Calculated properties

compound	space group	theory	result
Ti4AuC2	Cmcm	r2SCAN meta-GGA	interband ε2 (3 eV) 14; interband ε2 (5 eV) 9.4
orthorhombic CaSrBa₂Sb₂O	Immm	r2SCAN+rVV10	electrons per atom (filled shells, O 2p) 5.4; band centre from the valence band top (filled shells, O 2p) -3.18 eV